DFT results

With GGA-PBE, we obtain for magnesium iron aluminum arsenide (Mg3FeAl9As5) in P-62m a largest spin moment on one atom of 0.000 μB.

With rigid-ion Morse (force field), we obtain for BaCaTi2O6 in Imm2 (remark: doubtful) a lowest optical phonon at the zone centre (negative if imaginary) of 45.98 cm⁻¹.

With GGA-PBEsol, we obtain for AgAu4Pd in P-6m2 (at 3 GPa) (remark: doubtful) a density of states within about 0.2 eV of the Fermi level of 0.336 states/eV per atom.

With r²SCAN, we obtain for magnesium cadmium zinc sulfide (MgCd4ZnS6) in P3m1 ((10-10) in-plane biaxial strain of +2.4%, no out-of-plane cell relaxation) a theoretical smallest direct gap of 1.691 eV.

With r²SCAN+rVV10, we obtain for PbSi6C7 in R3m a formation energy of 0.0 eV/atom.

Calculations on Cu2InGaO4 in P-3m1 with r²SCAN+D3(BJ) yield a shear modulus (Hill average) of 46.83 GPa, a Young's modulus (Hill average) of 127.7 GPa, an elastic constant C11 of 205.8 GPa, an elastic constant C12 of 93.01 GPa and an elastic constant C13 of 114.2 GPa.

With GGA-PBEsol, we obtain for niobium phosphide (NbP) in P-6m2 (under biaxial strain of +1% in the (0001) plane) a lattice constant a of 3.324 Å, a lattice constant c of 3.296 Å, a density of 6.524 g/cm³, a mean distance to the nearest neighbour of 2.529 Å, a shortest distance from P to its first shell of neighbours of 2.529 Å and a longest distance from P to its first shell of neighbours of 2.529 Å. As measured, unstrained NbP (tetragonal, I41md) has a density of 6.5 g/cm³ (298 K).

With SevenNet-l3i5 (machine-learned potential), we obtain for ruthenium cobalt nickel silicide (RuCoNiSi6) in P3m1 a bulk modulus of 166 GPa.